Within transition-state theory on optB88-vdW//r²SCAN+rVV10, butyltrihydroxysilane adsorbed on amorphous SiO2 surface with an OH density of 4.1 nm⁻² (1.45 nm² cell, gas at 10 Pa) (remark: not checked against measurements; one patch of a glass that a learned potential made; the slab has a lower form) is found to have a log10 of the equilibrium fractional coverage by the intact molecule, ignoring reactions (250 °C) of -1.6.

(cyclopentadienyl)tris(dimethylamido)hafnium adsorbed on a full inhibitor layer of HCOOH (bound by HCOOH → CHO2* + ½ H2; 6.7 per nm²), less one molecule per cell, on Cu (111), bare (1.48 nm² cell, gas at 10 Pa) was studied in transition-state theory on optB88-vdW//r²SCAN+rVV10 (remark: not checked against measurements; the inhibitors move aside, over an unknown barrier; with estimated vibrations), where its log10 of the equilibrium fractional coverage by the intact molecule, ignoring reactions (250 °C) equals -3.8.

Bis(cyclopentadienyl)ruthenium adsorbed on a full inhibitor layer of 3-hexyne (bound by hexyne → C6H9* + ½ H2; 3.2 per nm²) on Ru (0001), bare (1.57 nm² cell, gas at 10 Pa) was studied in transition-state theory on optB88-vdW//r²SCAN+rVV10 (remark: not checked against measurements; with estimated vibrations), where its log10 of the equilibrium fractional coverage by the intact molecule, ignoring reactions (250 °C) equals -5.6.

HfCl4 adsorbed on a full inhibitor layer of (dimethylamino)trimethylsilane (bound by SiMe3(NMe2) + H* → SiC3H9* + C2H7N; 2.0 per nm²), less one molecule per cell, on β-Si3N4(0001) with 6.0 OH and 6.0 NH per nm² (1.50 nm² cell, gas at 10 Pa) was studied in transition-state theory on optB88-vdW//r²SCAN+rVV10 (remark: not checked against measurements; the slab has a lower form; with estimated vibrations), where its log10 of the equilibrium fractional coverage by the intact molecule, ignoring reactions (250 °C) equals 0.0.

Within transition-state theory on ωB97M-V//r²SCAN+rVV10, tricarbonyl(trimethylenemethane)ruthenium adsorbed on a full inhibitor layer of bis(dimethylamino)dimethylsilane (bound by SiMe2(NMe2)2 + H* → SiC4H12N* + C2H7N; 1.8 per nm²) on amorphous Al2O3 surface with an OH density of 7.2 nm⁻² (1.11 nm² cell, gas at 10 Pa) (remark: not checked against measurements; one patch of a glass that a learned potential made; the slab has a lower form; with estimated vibrations) is found to have a log10 of the equilibrium fractional coverage by the intact molecule, ignoring reactions (250 °C) of -8.7.

Within transition-state theory on optB88-vdW//r²SCAN+rVV10, trimethoxy(propyl)silane adsorbed on hydroxylated monoclinic ZrO2(-111), with 4.5 bridging OH per nm² (1.33 nm² cell, gas at 10 Pa) (remark: not checked against measurements; includes a rearrangement of the surface) is found to have a log10 of the equilibrium fractional coverage by the intact molecule, ignoring reactions (250 °C) of -0.8.

MoCl5 adsorbed on a full inhibitor layer of bis(dimethylamino)dimethylsilane (bound by SiMe2(NMe2)2 → SiC6H17N2* + ½ H2; 0.7 per nm²) on Co (0001), bare (1.47 nm² cell, gas at 10 Pa) was studied in transition-state theory on r²SCAN+rVV10 (remark: not checked against measurements; the inhibitors move aside, over an unknown barrier; with estimated vibrations), where its log10 of the equilibrium fractional coverage by the intact molecule, ignoring reactions (400 °C) equals 0.0.

(benzene)(1,3-cyclohexadiene)ruthenium adsorbed on amorphous Ta2O5 surface with an OH density of 4.7 nm⁻² (1.27 nm² cell, gas at 10 Pa) was studied in transition-state theory on HSE06-D3(BJ)//r²SCAN+rVV10 (remark: not checked against measurements; one patch of a glass that a learned potential made; the slab has a lower form), where its log10 of the equilibrium fractional coverage by the intact molecule, ignoring reactions (250 °C) equals -0.9.